* TiLiAs [P6_3/mmc]: r²SCAN net spin moment 0.5 Bohr magnetons per atom
* α-PbO2-type GeO2: SCAN net spin moment 0.0 Bohr magnetons per atom
* trirutile VTa2O6: r2SCAN+rVV10 net spin moment 0.0 Bohr magnetons per atom
* Hg2Y [P6/mmm]: r²SCAN net spin moment 0.1 Bohr magnetons per atom
* Al2InN3 [Cc]: r²SCAN net spin moment 0.0 Bohr magnetons per atom
* ReV5Si2 [P-4m2]: r²SCAN net spin moment 0.0 Bohr magnetons per atom
* Ra5Sb4Te3 [R-3m]: r2SCAN+rVV10 net spin moment 0.0 Bohr magnetons per atom
* YNd3Se6 [R3]: r²SCAN (remark: 4f moments left out) net spin moment 0.0 Bohr magnetons per atom
* MgZr6O12 [R-3]: r²SCAN net spin moment 0.1 Bohr magnetons per atom
* Sn15InMg15BP32 [P1]: r2SCANh net spin moment 0.0 Bohr magnetons per atom
* ZnMg2N2 [Ibca]: r²SCAN net spin moment 0.0 Bohr magnetons per atom
* Th3GeSi4 [Amm2]: r²SCAN net spin moment 0.0 Bohr magnetons per atom
* Ni6Sm4Si6I [P-4m2]: r²SCAN (remark: 4f moments left out) net spin moment 0.0 Bohr magnetons per atom
* CsCuSnO3 [C2/c]: r2SCAN+rVV10 net spin moment 0.0 Bohr magnetons per atom
* La47HfAl16 [I4/mmm]: r²SCAN net spin moment 0.0 Bohr magnetons per atom
* Ru4Al3Ge [Pmmm]: r²SCAN net spin moment 0.0 Bohr magnetons per atom
* Ir2Mo2N [P6_3/mmc]: r²SCAN net spin moment 0.0 Bohr magnetons per atom
* Al2Be3Si3As8 [P-4]: HSE06 net spin moment 0.0 Bohr magnetons per atom
* YPaSb2 [P4/nmm]: r²SCAN (remark: the magnetic order is undecided) net spin moment 0.0 Bohr magnetons per atom
* RuScBa3SbO4 [P4/nmm]: r2SCAN+rVV10 net spin moment 0.0 Bohr magnetons per atom
* CsLiMg4B10F40 [P-1]: r²SCAN net spin moment 0.0 Bohr magnetons per atom
* TiIr4Zn3 [Im-3m]: r²SCAN net spin moment 0.0 Bohr magnetons per atom
* In3Ir2OsLa3 [P-62m]: r²SCAN net spin moment 0.0 Bohr magnetons per atom
* Sn2ZnPd3La6 [Amm2]: r²SCAN net spin moment 0.0 Bohr magnetons per atom